DFT results

HSE06 gives a Hf<sub>In</sub> center (site 2 of 3) in ordered In<sub>0.375</sub>Al<sub>0.625</sub>P<sub>0.75</sub>As<sub>0.25</sub> [No. 6] (1/6 substitution) a theoretical widest gap near the Fermi level of 1.700 eV and a theoretical gap between filled and empty levels of 0.000 eV.